Computed values

With r2SCAN+D3(BJ)-ATM+SOC, we obtain for an In-for-Ga substitution (In_{Ga}) (site 2 of 3) in AlGa7As8 (Fmm2) (1 in every 14 substituted) (remark: doubtful: it includes the strain energy of another functional's geometry) a substitution energy of 0.3 eV.
With DFT-PBEsol, we obtain for a nanosheet of Sn2NbHfS8 a WF of 5.7 eV.